Computed values

formula & space group & theory & result \\
\hline
Rb$_{6}$I$_{3}$BrCl$_{2}$ & C2/m, #12 & r²SCAN+rVV10 & Bader partial charge averaged over Rb sites 0.83 e; Bader partial charge averaged over I sites -0.81 e; Bader partial charge averaged over Br sites -0.84 e; Bader partial charge averaged over Cl sites -0.86 e \\
CaLaCoFeO$_{6}$ & Pc, #7 & r²SCAN+U & Bader partial charge averaged over Ca sites 1.61 e; Bader partial charge averaged over La sites 2.17 e; Bader partial charge averaged over Co sites 1.66 e; Bader partial charge averaged over Fe sites 1.92 e; Bader partial charge averaged over O sites -1.23 e \\
NaNpSe$_{2}$ & R$\bar{3}$m, #166 & r²SCAN+rVV10 & Bader partial charge averaged over Na sites 0.86 e; Bader partial charge averaged over Np sites 1.78 e; Bader partial charge averaged over Se sites -1.32 e \\
K$_{4}$MgNp$_{3}$O$_{12}$ & Im$\bar{3}$m, #229 & r²SCAN+U & Bader partial charge averaged over K sites 0.86 e; Bader partial charge averaged over Mg sites 1.78 e; Bader partial charge averaged over Np sites 2.83 e; Bader partial charge averaged over O sites -1.14 e \\
ZnFeSnO$_{4}$ & P4$_{1}$22, #91 & r²SCAN+U & Bader partial charge averaged over Zn sites 1.34 e; Bader partial charge averaged over Fe sites 1.44 e; Bader partial charge averaged over Sn sites 2.52 e; Bader partial charge averaged over O sites -1.33 e \\
Fe(CO$_{3}$)$_{2}$ & P$\bar{3}$, #147 & r²SCAN+U+rVV10 & Bader partial charge averaged over Fe sites 2.05 e; Bader partial charge averaged over C sites 2.43 e; Bader partial charge averaged over O sites -1.15 e \\
Sr$_{2}$Ir$_{3}$InSn$_{4}$ & P$\bar{4}$m2, #115 & r²SCAN & Bader partial charge averaged over Sr sites 1.42 e; Bader partial charge averaged over Ir sites -1.39 e; Bader partial charge averaged over In sites 0.20 e; Bader partial charge averaged over Sn sites 0.28 e \\
TaRu & P4/mmm & r²SCAN & Bader partial charge averaged over Ta sites 1.20 e; Bader partial charge averaged over Ru sites -1.20 e \\
Cs$_{2}$ReI$_{2}$Br$_{4}$ & I4/mmm, #139 & r²SCAN+rVV10 & Bader partial charge averaged over Cs sites 0.84 e; Bader partial charge averaged over Re sites 1.33 e; Bader partial charge averaged over I sites -0.42 e; Bader partial charge averaged over Br sites -0.54 e \\
ZrF4 & I41/amd & r²SCAN & Bader partial charge averaged over Zr sites 2.90 e; Bader partial charge averaged over F sites -0.73 e \\
MgHfRuRh & F$\bar{4}$3m, #216 & r²SCAN & Bader partial charge averaged over Mg sites 1.59 e; Bader partial charge averaged over Hf sites 1.57 e; Bader partial charge averaged over Ru sites -1.53 e; Bader partial charge averaged over Rh sites -1.62 e \\
KAgPaSe$_{4}$ & P2$_{1}$/m, #11 & r²SCAN+rVV10 & Bader partial charge averaged over K sites 0.82 e; Bader partial charge averaged over Ag sites 0.19 e; Bader partial charge averaged over Pa sites 2.13 e; Bader partial charge averaged over Se sites -0.79 e \\
NaTiVCl6 & C2/c & r²SCAN+U & Bader partial charge averaged over Na sites 0.90 e; Bader partial charge averaged over Ti sites 1.93 e; Bader partial charge averaged over V sites 1.47 e; Bader partial charge averaged over Cl sites -0.72 e \\
Tm$_{3}$Ir & Pnma, #62 & r²SCAN & Bader partial charge averaged over Tm sites 1.01 e; Bader partial charge averaged over Ir sites -3.02 e \\
CeCoSnH$_{2}$ & P6$_{3}$/mmc, #194 & r²SCAN & Bader partial charge averaged over Ce sites 1.61 e; Bader partial charge averaged over Co sites -0.33 e; Bader partial charge averaged over Sn sites -0.34 e; Bader partial charge averaged over H sites -0.47 e \\
Rh$_{2}$Pt$_{3}$Cu$_{3}$ & Immm, #71 & r²SCAN & Bader partial charge averaged over Rh sites 0.05 e; Bader partial charge averaged over Pt sites -0.40 e; Bader partial charge averaged over Cu sites 0.37 e \\
RbK2AlSb2 & Ibam & r²SCAN+rVV10 & Bader partial charge averaged over Rb sites 0.71 e; Bader partial charge averaged over K sites 0.76 e; Bader partial charge averaged over Al sites 1.57 e; Bader partial charge averaged over Sb sites -1.90 e \\
Bi$_{2}$MnFeO$_{6}$ & P1, #1 & r²SCAN+U & Bader partial charge averaged over Bi sites 1.94 e; Bader partial charge averaged over Mn sites 1.82 e; Bader partial charge averaged over Fe sites 1.90 e; Bader partial charge averaged over O sites -1.27 e \\
Ni$_{2}$FeSi & P4/mmm, #123 & r²SCAN & Bader partial charge averaged over Ni sites -0.27 e; Bader partial charge averaged over Fe sites 0.35 e; Bader partial charge averaged over Si sites 0.18 e \\
TiMn$_{2}$B$_{4}$ & Immm, #71 & r²SCAN & Bader partial charge averaged over Ti sites 1.54 e; Bader partial charge averaged over Mn sites 0.71 e; Bader partial charge averaged over B sites -0.74 e \\
Sc$_{4}$Ir$_{3}$Ag & P4/mmm, #123 & r²SCAN & Bader partial charge averaged over Sc sites 1.61 e; Bader partial charge averaged over Ir sites -1.78 e; Bader partial charge averaged over Ag sites -1.12 e \\
RbIn$_{2}$CrBr$_{6}$ & P2$_{1}$/c, #14 & r²SCAN+U+rVV10 & Bader partial charge averaged over Rb sites 0.85 e; Bader partial charge averaged over In sites 0.73 e; Bader partial charge averaged over Cr sites 1.50 e; Bader partial charge averaged over Br sites -0.63 e \\
C$_{8}$H$_{12}$NO$_{5}$PS$_{2}$ & P2$_{1}$/m, #11 & r²SCAN+rVV10 & Bader partial charge averaged over C sites 0.14 e; Bader partial charge averaged over H sites 0.14 e; Bader partial charge averaged over P sites 3.40 e; Bader partial charge averaged over O sites -1.39 e; Bader partial charge averaged over N sites -1.41 e; Bader partial charge averaged over S sites 1.06 e \\
FeCuZn$_{4}$ & Cmmm, #65 & r²SCAN & Bader partial charge averaged over Fe sites 0.18 e; Bader partial charge averaged over Cu sites -0.21 e; Bader partial charge averaged over Zn sites 0.01 e \\